{"compound": "TmSeO3Cl(010) surface", "space_group": "Pnma", "system": "6.9 Å film", "method": "PBEsol", "electron affinity χ [eV]": 6.72}
{"compound": "lanthanum orthoantimonate(001) surface", "space_group": "C2/c", "system": "8.2 Å film", "method": "PBEsol", "electron affinity χ [eV]": 3.73}